Computed values

crystal; case; method; remark; result
the reaction Ru(CH3C(O)CHC(CH2)O)* → Ru* + CH3C(O)CHC(CH2)O* on Ru(10-11); -; harmonic transition-state theory on optB88-vdW//rev-vdW-DF2; the same calculation in rev-vdW-DF2 missed its lab check on barriers; "lg(k_fwd/s⁻¹) at 200 °C 5.8; lg(k_fwd/s⁻¹) at 300 °C 7.0; lg(k_fwd/s⁻¹) at 400 °C 8.0; log10 of the reverse rate coefficient in s⁻¹ per surface site at 300 °C, for unit coverages of the reacting species 4.6"
the reaction Ta(C2H5)I4* → TaI4* + C2H5* on Al-terminated Al3Ta(110); -; harmonic transition-state theory on r2SCAN+rVV10//rev-vdW-DF2; the same calculation in rev-vdW-DF2 missed its lab check on barriers; "lg(k_fwd/s⁻¹) at 200 °C 8.8; lg(k_fwd/s⁻¹) at 300 °C 9.5; lg(k_fwd/s⁻¹) at 400 °C 9.9; log10 of the reverse rate coefficient in s⁻¹ per surface site at 300 °C, for unit coverages of the reacting species -0.2"
loss of one O atom from adsorbed MoO₂Cl₂ to the Mo(110) surface, leaving MoOCl₂* and O*, at an oxygen precoverage of 6.2 atoms per nm²; surface cell area 1.12 nm²; harmonic transition-state theory on r2SCAN+rVV10//rev-vdW-DF2; "the same calculation in rev-vdW-DF2 missed its lab check on clean surfaces' barriers; the layer rearranges into a higher form than its reference, and a lower one may exist; an adsorbed state may be short-lived; it may split as it lands"; "lg(k_fwd/s⁻¹) at 200 °C 5.6; lg(k_fwd/s⁻¹) at 300 °C 6.9; lg(k_fwd/s⁻¹) at 400 °C 7.9"
loss of one H atom from adsorbed SiHF to the Rh(211) surface, leaving SiF* and H*; -; harmonic transition-state theory on rev-vdW-DF2; this method missed its lab check on barriers; "lg(k_fwd/s⁻¹) at 200 °C 11.1; lg(k_fwd/s⁻¹) at 300 °C 11.4; lg(k_fwd/s⁻¹) at 400 °C 11.6; log10 of the reverse rate coefficient in s⁻¹ per surface site at 300 °C, for unit coverages of the reacting species 0.9"